Simulation summary

1. BiSbSe3, free-standing 2D crystal, bilayer, 0° twist, Se over deeper-lying Se: PET-OMat-S+D3(BJ) (machine-learned potential) binding energy of the two layers 0.363 J/m²
2. MoSTe, free-standing 2D crystal, 2L, θ = 180°, Te atop S: CHGNet 0.3.0+D3(BJ) (machine-learned potential) binding energy of the two layers 0.523 J/m²
3. Bi2Se2Te, free-standing 2D crystal, bilayer, parallel stacking, Se over Se: r2SCAN+D3(BJ) binding energy of the two layers 0.176 J/m²
4. Y2Te2Se, free-standing 2D crystal, 2L, θ = 180°, Te atop Y: PET-OMAD-S+D3(BJ) (machine-learned potential) binding energy of the two layers 0.612 J/m²
5. InS, free-standing 2D crystal, bilayer, one layer rotated by 180°, S at the hollow site: PBE+D3(BJ) binding energy of the two layers 0.285 J/m²
6. InGaS2, sheet, two layers, turned 180°, S over a hollow: DFT-LDA binding energy of the two layers 0.144 J/m²
7. InGaSe2, sheet, two layers, turned 180°, Se over Se: PBE+D3 binding energy of the two layers 0.183 J/m²
8. InSe, free-standing 2D crystal, bilayer, 0° twist, Se atop In: r2SCAN+rVV10 binding energy of the two layers 0.235 J/m²
9. WSeTe, free-standing 2D crystal, bilayer, parallel stacking, Te above a hollow site: PBE+D3(BJ) binding energy of the two layers 0.583 J/m²
10. WS2, free-standing 2D crystal, 2L, θ = 180°, S atop W: DFT-LDA binding energy of the two layers 0.204 J/m²
11. GeC, sheet, two layers, parallel, C over C: DFT-LDA binding energy of the two layers 0.071 J/m²
12. GaSe, sheet, two layers, turned 180°, Se over Se: DFT-LDA binding energy of the two layers 0.066 J/m²
13. NiBr2, free-standing 2D crystal, bilayer, 0° twist, Br atop Ni: SevenNet-l3i5+D3(BJ) (machine-learned potential) binding energy of the two layers 0.242 J/m²
14. Sb2Se3, free-standing 2D crystal, double layer, interlayer rotation 180°, Se over a subsurface Se site: PET-OMat-S+D3(BJ) (machine-learned potential) binding energy of the two layers 0.356 J/m²
15. BiSbSe2Te, free-standing 2D crystal, 2L, θ = 180°, Se atop Te: PBE+D3(BJ) binding energy of the two layers 0.389 J/m²
16. SnSSe, free-standing 2D crystal, bilayer, 0° twist, S atop Se: PBE+D3(BJ) binding energy of the two layers 0.197 J/m²
17. MoS2, sheet, two layers, parallel, S over a hollow: DFT-LDA binding energy of the two layers 0.377 J/m²
18. InAlO3, free-standing 2D crystal, bilayer, parallel stacking, O over O: PBE+D3(BJ) binding energy of the two layers 0.249 J/m²
19. CdCl2, free-standing 2D crystal, bilayer, parallel stacking, Cl over Cl: DFT-LDA binding energy of the two layers 0.104 J/m²
20. WTe2, free-standing 2D crystal, 2L, θ = 180°, Te atop W: rev-vdW-DF2 binding energy of the two layers 0.362 J/m²
21. WSSe, free-standing 2D crystal, bilayer, 0° twist, S atop Se: PBE+D3(BJ) binding energy of the two layers 0.370 J/m²
22. MoSSe, free-standing 2D crystal, 2L, θ = 180°, S atop Se: vdW-DF-C09 binding energy of the two layers 0.335 J/m²
23. GaS, free-standing 2D crystal, 2L, θ = 180°, S atop Ga: PET-MAD-S 1.6+D3(BJ) (machine-learned potential) binding energy of the two layers 0.305 J/m²
24. MoSeTe, sheet, two layers, turned 180°, Se over Mo: DFT-LDA binding energy of the two layers 0.248 J/m²
25. GeSSe, sheet, two layers, turned 180°, Se over Se: SevenNet-l3i5+D3(BJ) (machine-learned potential) binding energy of the two layers 0.340 J/m²
26. ScGaS3, sheet, two layers, parallel, S over Ga: DFT-LDA binding energy of the two layers 0.234 J/m²
27. HfSe2, free-standing 2D crystal, bilayer, parallel stacking, Se over Se: PBE+D3(BJ) binding energy of the two layers 0.276 J/m²
28. SnBiSbS4, free-standing 2D crystal, bilayer, 0° twist, S atop Sb: rev-vdW-DF2 binding energy of the two layers 0.274 J/m²
29. GaTe, free-standing 2D crystal, bilayer, one layer rotated by 180°, Te at the hollow site: PBE+D3(BJ) binding energy of the two layers 0.313 J/m²
30. Bi2Te3, free-standing 2D crystal, bilayer, 0° twist, Te over deeper-lying Te: DFT-LDA binding energy of the two layers 0.308 J/m²
31. CdI2, free-standing 2D crystal, bilayer, 0° twist, I atop Cd: PBE+D3(BJ) binding energy of the two layers 0.209 J/m²
32. WSTe, sheet, two layers, parallel, S over W: PBE+D3(BJ) binding energy of the two layers 0.599 J/m²